Simulation summary

| formula | space group | system | functional | remark | result | observed |
|---|---|---|---|---|---|---|
| Pd2AuIn | P4/mmm, No. 123 | - | MACE-MPA-0 (machine-learned potential) | - | formation energy per atom -0.43 eV/atom | - |
| Ba4Zn2SbAsBi2 | Cm, No. 8 | - | r²SCAN | - | density ρ 5.783 g/cm^3; average nearest-neighbor distance 2.932 Å; unit-cell edge length a 19.98 Å; b lattice parameter 4.695 Å; c lattice constant 7.929 Å; ∠(a, c) of the conventional cell 90.06 degrees | - |
| NbVFe | Imma, No. 74 | in the unit cell of NbMnFe | MACE-MPA-0 (machine-learned potential) | without LO-TO splitting | maximum zone-center phonon frequency (no LO-TO splitting) 349 cm^-1 | - |
| antifluorite dimagnesium silicide | - | +2% (111) biaxial strain, out-of-plane dimension fixed | SevenNet-0 (machine-learned potential) | - | ΔE vs. the undeformed cell 6.087 meV/atom; avg. in-plane stress (+ = tension) 2.218 GPa | - |
| MgGeSb2 | I-42d | - | r²SCAN | without LO-TO splitting | maximum zone-center phonon frequency (no LO-TO splitting) 258 cm^-1 | - |
| CaAcGaO4 | I4mm | - | r²SCAN+D3(BJ) | - | formation energy per atom -3.04 eV/atom | - |
| gold monobromide | Cmme, No. 67 | - | rVV10 | - | frequency of the lowest Γ-point optical mode (negative values denote imaginary frequencies) 46.99 cm^-1 | - |
| Ge2MoSiO6 | R3, No. 146 | - | r²SCAN | - | DOS within ~0.4 eV of E_F 0.305 states/eV per atom; near-E_F spin polarization 100 %; largest local magnetic moment (spin contribution) 1.748 μB | - |
| YAgAs | P63/mmc | - | WC | - | formation energy per atom -0.73 eV/atom | - |
| BaY2Si6 | R-3m | - | r²SCAN | - | formation energy per atom -0.41 eV/atom | - |
| LaZnSi | P-6m2, No. 187 | (0001)-plane biaxial strain: +1% | PET-OMAD-S (machine-learned potential) | - | ΔE vs. the undeformed cell 1.776 meV/atom; avg. in-plane stress (+ = tension) 1.290 GPa | - |
| cristobalite-type AlPO4 | I-4 | -1% biaxial strain in the (001) plane | HSE06+BSE | - | binding energy of the lowest Q = 0 exciton 1.539 eV; refractive index n at 589 nm with electron-hole interaction 1.552 | unstrained AlPO4 (berlinite, P3121): refractive index 1.524 (mean of ordinary and extraordinary indices, wavelength not clearly stated) |